{"compound": "TiCu₃O₄(010)", "space_group": "Cm", "system": "5.9 Å thick film", "lab value": "bulk TiCu3O4 (phase not stated): optical gap 2.15 eV ((Ahν)^1/2 plot, UV-Vis DRS Tauc plot)", "method": "hybrid DFT (HSE06)", "remark": "doubtful: the gap is so narrow that the bands may be crossed or inverted", "calculated band gap E_g [eV]": 0.1}
{"compound": "ordered Sn₀.₅Ge₀.₅(10-10)", "space_group": "P6₃mc", "system": "hydrogen-terminated film, 11.2 Å thick", "method": "DFT-PBEsol", "calculated band gap E_g [eV]": 0.4}
{"compound": "Ir₇Cd", "space_group": "Immm", "method": "LDA+SOC", "calculated band gap E_g [eV]": 0.0}
{"compound": "MoPt3Ni3", "space_group": "P63/m", "system": "(0001) surface, 4.3 Å film", "method": "DFT-PBEsol", "calculated band gap E_g [eV]": 0.0}
{"compound": "Ti₆In₂N", "system": "(111) thin film, approximately 10 Å thick, indexed in the ordered unit cell, with Fe on the outermost In sites", "method": "DFT-PBEsol", "calculated band gap E_g [eV]": 0.0}
{"compound": "CsCaMnCl₆(100)", "space_group": "C2", "system": "13.8 Å thick film", "method": "HSE12", "calculated band gap E_g [eV]": 2.4}
{"compound": "ordered AlAs₀.₅Sb₀.₅(010)", "space_group": "Pmc2₁", "system": "7.2 Å thick film", "method": "HISS", "calculated band gap E_g [eV]": 1.6}
{"compound": "TaCo₂Ni", "system": "(100) thin film, ~9 Å thick, outermost Co replaced by Ru", "method": "HISS", "calculated band gap E_g [eV]": 0.0}
{"compound": "HfCuSi2", "space_group": "P4/nmm", "system": "(100) surface, 5.5 Å film", "method": "DFT-PBEsol", "calculated band gap E_g [eV]": 0.0}
{"compound": "AuGaTe₃(010)", "space_group": "P-1", "system": "12.8 Å thick film", "method": "HISS", "calculated band gap E_g [eV]": 0.5}
{"compound": "DyNi₂Si₂(100)", "space_group": "I4/mmm", "system": "3.9 Å thick film", "method": "DFT-PBEsol", "calculated band gap E_g [eV]": 0.0}
{"compound": "AsTe₂", "system": "(0001) thin film, ca. 11 Å thick", "method": "PBEsol+D3(BJ)", "calculated band gap E_g [eV]": 0.0}